We ran rev-vdW-DF2 on PtCl(CO) adsorbed on Si-terminated PtSi(011) (axes b < a < c) and found that its adsorbate net charge from Bader charge analysis is -0.97 e, its ΔΦ (after minus before adsorption) at one adsorbate per 1.58 nm² is -0.06 eV and its upper end of the adsorbate's harmonic vibrational spectrum is 2038 cm⁻¹.
We ran r2SCAN+rVV10 on a P4mm KNbO₃(001) ferroelectric capacitor with SrO-terminated SrNbO₃(001) top and bottom electrodes in short circuit (17 cation planes thick, ending in NbO2, cubic perovskite SrNbO3 strained to fit the film, abrupt single-domain model, planes counted from the interface that the polarization points away from) (remark: not checked against measurements) and found that its polar cation–anion off-centring along the film normal in cation layer 7 is 0.13 Å, its polar cation–anion off-centring along the film normal in cation layer 8 is 0.07 Å, its polar cation–anion off-centring along the film normal in cation layer 9 is 0.07 Å, its polar cation–anion off-centring along the film normal in cation layer 10 is 0.02 Å, its polar cation–anion off-centring along the film normal in cation layer 11 is -0.01 Å and its polar cation–anion off-centring along the film normal in cation layer 12 is -0.04 Å.
We ran non-spin-polarized r2SCAN+rVV10//rev-vdW-DF2 in VASP on the reaction Me-amd* → CH3NC(CH3)NCH2* + H* on IrAl(110) (Me-amd: N,N'-dimethylacetamidinate) (remark: the same calculation in rev-vdW-DF2 missed its lab check; these minima needn't be the lowest) and found that its forward activation energy from the local minimum immediately preceding the transition state is 0.506 eV and its barrier of the reverse reaction from the nearest minimum on the product side of the transition state is 0.730 eV.
When HF₂⁻-mediated Si–O bond scission in aqueous Si(OH)₃-OAl(OH)₂(H₂O) (a molecular model of aluminum silicate) (3 further explicit waters, etchant at 1 mol/L, associative path) is calculated with ωB97M-V/SMD//B3LYP-D4 (remark: this method missed its lab check; includes the metal's uptake of water; the metal may hold too few waters; forms with a further bridge, which can be much lower, were left out), the G(product complex) − G(separated reactants) at 25 °C is -11.2 kJ/mol.